Simulation summary

Calculations on ordered Ta1.5Nb0.5CS2 (P3m1) with optB86b-vdW yield an E_form of -1.01 eV per atom.
With r2SCAN, we obtain for RbY3Zn4Te2 (R3m) an E_form of -0.90 eV per atom.
With optB86b-vdW, we obtain for ZnGe2P2Se2 (Pm) an E_form of -0.14 eV per atom.
With r2SCAN, we obtain for Ba2NiSi (Pbcm) an E_form of -0.26 eV per atom.